At the r²SCAN+D4 level, VS₂Cl₂ (space group P1̄, #2) shows a magnetic moment of 0.0 μB per atom. According to DFT-r2SCAN, Ga₃Nb₁₂Sb (space group Pmmm, #47) has a magnetic moment of 0.0 μB per atom. At the DFT-r2SCAN level, B2 InLa shows a magnetic moment of 0.0 μB per atom. According to DFT-r2SCAN, samarium dihydride (SmH₂) (space group Fm3̄m, #225) (remark: 4f moments left out) has a magnetic moment of 0.0 μB per atom. At the DFT-r2SCAN level, GaPt₆Pr₂ (space group C2/m, #12) (remark: 4f moments left out) shows a magnetic moment of 0.0 μB per atom. At the r²SCAN+rVV10 level, As2O3 (space group P21) shows a magnetic moment of 0.0 μB per atom. At the r²SCAN+rVV10 level, AuBi (space group Pmma) shows a magnetic moment of 0.0 μB per atom. According to DFT-r2SCAN, Sc₄As₃S (space group R3̄m, #166) has a magnetic moment of 0.0 μB per atom. At the r²SCAN+rVV10 level, InSc₃S₆ (space group Fdd2, #43) shows a magnetic moment of 0.0 μB per atom. According to DFT-r2SCAN, HfCu₂Ba₂Se₅ (space group C2/m, #12) has a magnetic moment of 0.0 μB per atom. At the r²SCAN+rVV10 level, Al₁₅NiSb₁₂As₄ (space group R3m, #160) shows a magnetic moment of 0.0 μB per atom. According to r²SCAN+rVV10, ordered AlSb₀.₅As₀.₅ (space group I4̄2d, #122) has a magnetic moment of 0.0 μB per atom. At the DFT-r2SCAN level, Al₃Ni₂Y (space group Cmcm, #63) shows a magnetic moment of 0.0 μB per atom. At the DFT-r2SCAN level, V6O11 (space group P-1) shows a magnetic moment of 0.5 μB per atom. At the DFT-PBEsol level, lautite (CuAsS) shows a magnetic moment of 0.0 μB per atom. At the r²SCAN+rVV10 level, Pb₃TeO₆ (space group C2/c, #15) shows a magnetic moment of 0.0 μB per atom. According to DFT-PBEsol, SnPd₂Y (space group Fm3̄m, #225) has a magnetic moment of 0.0 μB per atom. At the r²SCAN+rVV10 level, CuSc₂Se (space group P4/nmm, #129) shows a magnetic moment of 0.0 μB per atom. According to DFT-r2SCAN, CaIrZn3 (space group P4/nmm) has a magnetic moment of 0.0 μB per atom. According to DFT-r2SCAN, Sc₅As₂S (space group Pnma, #62) has a magnetic moment of 0.0 μB per atom. At the r²SCAN+rVV10 level, Cs3Zr2I9 (space group P63/mmc) shows a magnetic moment of 0.0 μB per atom. According to r²SCAN+rVV10, MgNb2O6 (space group Pbcn) has a magnetic moment of 0.0 μB per atom. According to DFT-r2SCAN, Co₂Tb₄C₃ (space group P2/m, #10) (remark: 4f moments left out) has a magnetic moment of 0.0 μB per atom. At the r²SCAN+U level, Ir₈GaCu₈Sr₁₅O₄₈ (space group P1, #1) (remark: the magnetic order is undecided) shows a magnetic moment of 0.0 μB per atom. At the DFT-HSE06 level, Ca3Ga3Ge2TaO14 (space group P321) shows a magnetic moment of 0.0 μB per atom. According to DFT-r2SCAN, Sn₃Cu₂Ca₂ (space group Cmcm, #63) has a magnetic moment of 0.0 μB per atom. According to DFT-r2SCAN, RuNiLaSrO₆ (space group Cm, #8) has a magnetic moment of 0.0 μB per atom. At the HSEsol level, ordered MgSnSb₀.₀₆₂₅AsP₀.₉₃₇₅ (space group C2, #5) shows a magnetic moment of 0.0 μB per atom. According to DFT-r2SCAN, Bi₂Mg₂Ca (space group P3̄m1, #164) has a magnetic moment of 0.0 μB per atom. According to DFT-r2SCAN, Al₁₅Mg₈AgO₃₂ (space group R3̄m, #166) (remark: the magnetic order is undecided) has a magnetic moment of 0.0 μB per atom. According to DFT-HSE06, Ta₄Ag₂O₁₁ (space group R3̄c, #167) has a magnetic moment of 0.0 μB per atom. According to r²SCAN+rVV10, Zn₇MoSm₁₆Sb₃₂ (space group I4̄2m, #121) (remark: 4f moments left out; the magnetic order is undecided) has a magnetic moment of 0.0 μB per atom.